ordered KTa₀.₇₅Nb₀.₂₅S₃ (R3m) was studied in DFT-PBEsol (remark: doubtful: the gap is so narrow that the bands may be inverted), where its directional harmonic mean hole mass ⟨1/mh*⟩⁻¹ equals 0.651 m_e. Within hybrid DFT (HSE06), a phosphorus-on-sulfur substitution in a sheet of indium(II) sulfide (5.56% P doping) is found to have an ionization potential (IP) of 6.6 eV. Within PET-OMAD-S (machine-learned potential), VWC (Pmn2₁) is found to have a compression modulus of 277 GPa. A sulfur-on-arsenic substitution in chalcopyrite BeSiAs₂ (1-in-16 replacement) was studied in DFT (r2SCAN), where its a-axis length equals 5.342 angstrom, its lattice constant c equals 10.54 angstrom, its mean dopant–neighbour distance over the 4 closest atoms equals 2.281 angstrom and its volumetric strain based on volume per atom equals -0.963 %.